Simulation summary

DFT-r2SCAN run on Na2Au (space group I4/mcm), species: O2 finished: energy release (−ΔE) on reactive uptake of O2 = 7.82 eV per molecule, first-step O2 uptake by mass = 1.6 %